DFT results

Crystal	Symmetry	System	Functional	Remark	Result	experimental value
SbI$_{3}$Cl$_{3}$F$_{5}$	P1	-	SevenNet-l3i5 (machine-learned potential)	doubtful: it includes the strain energy of another functional's geometry	ΔE$_{f}$ -1.17 eV per atom	-
ordered W$_{0.25}$Mo$_{0.75}$Te$_{2}$	P-6m2	neutral Te monovacancy (V$_\text{Te}$) (site 1 of 4), 36-atom cell, from the pure elements	PET-OMat-S (machine-learned potential)	doubtful: it includes the strain energy of another functional's geometry	formation energy E$_{f}$ 2.07 eV	-
orthorhombic dinickel silicide	-	neutral Ni monovacancy (V$_\text{Ni}$) (site 1 of 2), 24-atom cell	r²SCAN	-	electronic DOS in a window of about ±0.4 eV centered on the Fermi energy 0.397 states/eV per atom	-
rock-salt lithium hydride	-	-	PBE+D3(BJ)	-	static dielectric constant κ 13.1	static permittivity = 13.2 (298 K, 6Li isotope)
Hf$_{2}$ZrSn$_{3}$N$_{8}$	C2/m	-	PET-OMat-S (machine-learned potential)	-	average volume per atom 13.6 Å^3/atom	-
chromium(III) oxychloride	Pmmn	neutral O monovacancy (V$_\text{O}$), 24-atom cell, from the pure elements	r2SCAN+rVV10	-	formation energy E$_{f}$ 5.40 eV	-
chalcopyrite cadmium tin arsenide (110)	-	6.5 Å film	r²SCAN	-	γ$_{surf}$ 0.59 J/m^2	-
ordered Hf$_{0.75}$Zr$_{0.25}$Mn$_{2}$	P3m1	-	r²SCAN	doubtful: it includes the strain energy of another functional's geometry	ΔE$_{f}$ 0.06 eV per atom	-
ordered In$_{0.8}$Al$_{0.2}$P	R3m	-	GGA-PBE	-	unit cell dimension a 4.149 Å; c-axis lattice parameter 50.88 Å; ρ$_{calc}$ 4.212 g/cm³; ⟨d$_{NN}$⟩ 2.515 Å; separation of the closest pair of atoms 2.375 Å	-
zinc silicate	I-42d	neutral Zn monovacancy (V$_\text{Zn}$), 28-atom cell, from the pure elements	GGA-PBE	-	formation energy E$_{f}$ 6.14 eV	-
HgAg$_{3}$ (111)	Pm-3m	4.7 Å film	LDA	-	electron work function 4.87 eV	-
Ga3PAsSb	Imm2	(100) surface, 8.1 Å film	GGA-PBE	-	γ$_{surf}$ 0.52 J/m^2	-